DFT results

Calculations on Ta3Cr (P4/mmm) with HSE06 hybrid DFT yield an energy of formation of 0.23 eV per atom. Calculations on OsInOCl4 (C2/m) with rVV10 yield a volume of 21.6 Å³ per atom. Calculations on SiSn (Cm) (at p = 3 GPa) with WC yield a density of states within about 0.2 eV of the Fermi level of 0.073 states/eV per atom. Calculations on SnPb3Se3Te (R3m) with DFT (PBEsol) yield a volume of 31.5 Å³ per atom. Calculations on CaMgZnAl (F-43m) (at p = 3 GPa) with WC yield a calculated band gap of 0.00 eV. Calculations on TiAgCu2 (Fm-3m) with PET-OMAD-S (machine-learned potential) yield a shear modulus (Hill average) of 42.20 GPa, a Young's modulus (Hill average) of 114.9 GPa and a Poisson's ratio (Hill average) of 0.362. Calculations on MnFe2 (Cmcm) (-1.2% biaxial strain in the (100) plane) with r2SCAN meta-GGA (remark: without LO-TO splitting) yield a top optical phonon of 332 cm⁻¹. Calculations on ScMo5 (C2/m) with HSEsol yield a volume of 15.7 Å³ per atom. With r2SCAN+rVV10, we obtain for Hf2ZrS3Te3 (P3m1) a volume of 26.4 Å³ per atom. With DFT (PBEsol), we obtain for Sr2NiCuP2 (Amm2) a volume of 19.7 Å³ per atom. Calculations on SnSiGe2 (P-4m2) ((001) in-plane biaxial strain of -0.75%) with r2SCAN meta-GGA yield a volume of 24.5 Å³ per atom. Calculations on Zr3MoS4Se2Te2 (P1) with DFT-LDA (remark: doubtful: it includes the strain energy of another functional's geometry) yield an energy of formation of -1.10 eV per atom. With DFT (PBEsol), we obtain for In3Ga4As7 (R3m) an energy of formation of -0.23 eV per atom. With MACE-MPA-0 (machine-learned potential), we obtain for Ta2NbAsP2 (Amm2) ([001] axis strained by -3%, remaining dimensions unchanged) (remark: without LO-TO splitting) a top optical phonon of 325 cm⁻¹. With DFT-LDA, we obtain for PbSiO3 (Pm-3m) (remark: without LO-TO splitting) a top optical phonon of 589 cm⁻¹. Calculations on Rb2KIrBr6 (Fm-3m) with AM05 yield an energy of formation of -1.15 eV per atom. Calculations on RhAlCu4 (P4/mmm) with DFT (PBEsol) yield a volume of 12.1 Å³ per atom. Experiment gives unstrained InSb (sphalerite, F-43m) a band gap of 0.18 eV (at Γ). With r2SCAN meta-GGA, we obtain for InSb-IV (Cmcm) (under uniaxial strain of +1.2% in the [001] direction) a calculated band gap of 0.00 eV. With GW (G0W0@r2SCAN), we obtain for Pb6HfO8 (Fm-3m) a calculated smallest direct gap of 0.470 eV. With LAK, we obtain for Mg2NbRh4In (P4/mmm) (remark: doubtful: the average over energy may be far from the value at the Fermi level itself, and can even change the other way) a density of states within about 0.2 eV of the Fermi level of 0.281 states/eV per atom. With r2SCAN+D3(BJ), we obtain for TiZrSnS6 (Cm) a lowest optical phonon at the zone centre (negative if imaginary) of 23.10 cm⁻¹. With PET-OMat-S (machine-learned potential), we obtain for Heusler NbNi2Ga (remark: without LO-TO splitting) a top optical phonon of 198 cm⁻¹. With HSE06 hybrid DFT, we obtain for Sr2NiCu (Amm2) an energy of formation of 0.00 eV per atom. Calculations on wurtzite LaN with GW (G0W0@HSE06) yield a calculated band gap of 2.24 eV.